Calculated properties

When the etch step (*O)2SiF2 + HF(g) + iPrOH(g) → (*O)SiF3 + *OH + CH3(CH(CH3)(OH))(g) (HF breaking the Si-O back bond, with iPrOH as the proton's relay; once the site has reacted with 1 HF) on a-SiO2 (4.1 OH/nm²) (Si site, starting coordination 2 F (1.57, 1.58 Å) + 2 O (1.60, 1.61 Å), rupture of the 1.61 Å bond, lateral cell area 1.45 nm²) is calculated with transition-state theory on r2SCAN+rVV10 (remark: this method missed its lab check on barriers; one patch of a glass that a learned potential made; one site of one small amorphous model; the products lie above the transition state; the surface is metastable, as it has a lower form), the base-10 logarithm of the first-order rate constant in s⁻¹ for reaction of the adsorbed reactant at 25 °C is 3.4, the base-10 logarithm of the first-order rate constant in s⁻¹ for reaction of the adsorbed reactant at 250 °C is 7.5 and the base-10 logarithm of the first-order rate constant in s⁻¹ for reaction of the adsorbed reactant at 600 °C is 9.6.